DFT results

Cs2KMoF6(110) (Fm-3m, cubic), terminated by 2 F, with Cs2KMoF2 beneath, from the bulk band edges / r²SCAN+U / electron affinity (EA) 0.76 eV
CoV2Se4(001) (C2/m, monoclinic), Se-terminated, with a half-occupied layer of Co and V beneath, from the bulk band edges / DFT (r2SCAN) / electron affinity (EA) 5.31 eV
AgInSeS(010) (Cc, monoclinic), InSeS-terminated, with Ag beneath, from the bulk band edges / r²SCAN+rVV10 / electron affinity (EA) 5.16 eV
Ba8ZrTi7O24(110) (I4mm, tetragonal), terminated by a half-occupied layer of O, with Ba4ZrTi3O4 beneath, from the bulk band edges / DFT (r2SCAN) / electron affinity (EA) 3.98 eV
Cs6Cr2O7 (P21/c), (10-2) surface, ending in CsO over Cs, from the bulk band edges / hybrid DFT (HSE06) (remark: The ionisation energy lies outside the usual range, so it may be wrong) / electron affinity (EA) -1.14 eV
Ba3MgRu2O9(0001) (P63/mmc, hexagonal), terminated by a half-occupied layer of Mg, with 3 O beneath, from the bulk band edges / DFT (r2SCAN) / electron affinity (EA) 2.61 eV
FeV3O8(010) (Cm, monoclinic), FeV3O8-terminated, with FeV3O8 beneath, from the bulk band edges / r²SCAN+U / electron affinity (EA) 4.78 eV
Ba2MnTeO6(100) (Fm-3m, cubic), terminated by a half-occupied layer of Ba, with O beneath, from the bulk band edges / hybrid DFT (HSE06) / electron affinity (EA) 1.19 eV
La3Bi5O12(211) (I-43m, cubic), La2Bi2O-terminated, with O beneath, from the bulk band edges / hybrid DFT (HSE06) / electron affinity (EA) 1.67 eV
CrPSe3S(111) (C2/m, monoclinic), Se-terminated, with CrS beneath, from the bulk band edges / r²SCAN+rVV10 / electron affinity (EA) 4.90 eV
RbGdSe2(0001) (R-3m, rhombohedral), terminated by a half-occupied layer of Rb, with Se beneath, from the bulk band edges / r²SCAN+rVV10 / electron affinity (EA) -0.42 eV
CdSiN2 (I-42d), (101) surface, ending in half a plane of N over Cd, from the bulk band edges / hybrid DFT (HSE06) / electron affinity (EA) 2.41 eV